First-principles data

When SrMnGa₃ (space group Pm3̄m) is calculated with SevenNet-l3i5 (machine-learned potential), the energy of formation is -0.32 eV per atom.
We ran r2SCAN meta-GGA on WMo2VO8 (space group P2/m) and found that its energy of formation is -2.20 eV per atom.
We ran HSE06 hybrid DFT on Ca₂UP₂O₁₀ (space group C2/m) and found that its energy of formation is -2.95 eV per atom.
When CaRuAs (space group P4/nmm) is calculated with rVV10, the energy of formation is -0.60 eV per atom.
We ran DFT (PBEsol) on ScCuSSe (space group C2/m) and found that its energy of formation is -1.25 eV per atom.
When In₂GaBSb₄ (space group I4̄2m) is calculated with PET-OMAD-S (machine-learned potential), the energy of formation is 0.11 eV per atom.
When Ti₅WRu₄ (space group P4/mmm) is calculated with r2SCAN meta-GGA, the energy of formation is -0.67 eV per atom.
When LaPtAl2 (space group Cmcm) is calculated with SevenNet-0 (machine-learned potential), the energy of formation is -0.97 eV per atom.
When VSn₃S₇Te (space group P3m1) is calculated with r2SCAN+rVV10, the energy of formation is -0.56 eV per atom.
We ran AM05 on Na2LiAu3C6 (space group R32) (remark: doubtful: it includes the strain energy of another functional's geometry) and found that its energy of formation is 0.32 eV per atom.
When Ni2PdCuIn2 (space group P-6m2) is calculated with DFT-LDA, the energy of formation is -0.09 eV per atom.
We ran r2SCAN meta-GGA on Hf₃Pt (space group Pm3̄n) and found that its energy of formation is -0.56 eV per atom.
When Hf₂FeN (space group R3m) is calculated with MACE-MPA-0 (machine-learned potential), the energy of formation is -0.83 eV per atom.
When Ca₃Se₂S (space group Pm) is calculated with r2SCAN meta-GGA, the energy of formation is -2.15 eV per atom.
When LaBiAl₂O₆ (space group P3̄m1) is calculated with RPA@r2SCAN, the energy of formation is -2.72 eV per atom.
When ZrHfGa4 (space group P6/mmm) is calculated with r2SCAN+SOC, the energy of formation is -0.48 eV per atom.